Computed values

HSE06 predicts that cobalt phosphosulphide (space group Pmn21, No. 31) has a computed least direct gap of 1.89 eV. HSE06 gives ScAl3C3 (space group P63/mmc, No. 194) a computed band gap of 0.7 eV. r2SCAN predicts that ordered Ba0.5Sr0.5Hf0.5Ti0.5O3 (space group P4mm, No. 99) has a magnetic moment of 0.0 μB per atom. r2SCAN+rVV10 predicts that Ba6N3HBr2 (space group P-3m1, No. 164) has a formation energy of -1.2 eV per atom. r2SCAN with spin-orbit coupling gives BiPtSe (space group P213, No. 198) a mean spin splitting at the Fermi level in r2SCAN of 59 meV. r2SCAN+D4 gives GeAsTe4I3 (space group P3m1) a density of 5.59 g/cm³ and an energy above competing phases of 40 meV/atom. r2SCAN predicts that PbLu2F8 (space group C2/m) has a volume of 13 Å³ per atom. r2SCAN gives Ta2NbN5 (space group C2/m, No. 12) a density of 8.65 g/cm³ and a cohesive energy of 6.86 eV/atom. r2SCAN+rVV10 gives NbOI2 (space group C2) a static dielectric constant of 14. r2SCAN predicts that LiMgPdPt (space group F-43m, No. 216) has a magnetic moment of 0.0 μB per atom. r2SCAN gives LaY (space group P4/mmm, No. 123) a formation energy of 0.0 eV per atom. HSE06, on the structure from r2SCAN, of the electrons alone, at long wavelengths predicts that K2Hg3Sn2F12 (space group C2/m) has a refractive index in HSE06 of 1.688 and a birefringence in HSE06 of 0.376.